PET-OMAD-S (machine-learned potential) predicts that SiGe5N8 in No. 6 (+0.8% [010] uniaxial strain) has a strain-induced change in total energy of 0.918 meV atom⁻¹ and a uniaxial stress (tension positive) of 2.998 GPa.

EAM (force field) gives W3Mo5 in No. 5 (-2.4% isotropic strain within the (001) plane) a strain-induced change in total energy of 29.25 meV atom⁻¹ and an average in-plane stress (tensile positive) of -12.64 GPa.

LDA gives tetradymite-type Sb2SeTe2 (+3% [11-20] uniaxial strain) a strain-induced change in total energy of 4.924 meV atom⁻¹ and a uniaxial stress (tension positive) of 1.793 GPa.

SevenNet-l3i5 (machine-learned potential) predicts that β-brass (CuZn) (-3.6% (110) biaxial strain, out-of-plane dimension fixed) has a strain-induced change in total energy of 31.40 meV atom⁻¹ and an average in-plane stress (tensile positive) of -12.13 GPa.